- amorphous Ta2O5 with 4.7 OH per nm², reaction AcOH → OAc* + H* (by O-H scission; AcOH = acetic acid), 1.27 nm² cell, gas at 10 Pa: transition-state theory on optB88-vdW//r²SCAN+rVV10 (remark: r2SCAN+rVV10 missed its lab check on sticking probabilities; one patch of a glass that a learned potential made; the product can fall back, so it assumes a further step that takes 1 s; the slab has a lower form; with estimated vibrations) log10 of the net rate per site in s⁻¹, ignoring competing reactions (150 °C) -4.1, log10 of the net rate per site in s⁻¹, ignoring competing reactions (250 °C) -3.5, log10 of the net rate per site in s⁻¹, ignoring competing reactions (350 °C) -4.4, log10 of the net rate per site in s⁻¹, ignoring competing reactions (450 °C) -5.8
- aqueous [Sn(HO2)(OH)5]²⁻, octahedral, singlet, ligand bound by 1 O, protonated at O; ligand, in any protonation state: peroxide: B3LYP-D4/C-PCM with 12 explicit outer waters mean bond length from Sn to the ligand's O 2.149 Å, mean bond length from Sn to hydroxide 2.085 Å, number of hydrogen bonds donated to the outer waters 2, number of hydrogen bonds accepted from the outer waters 11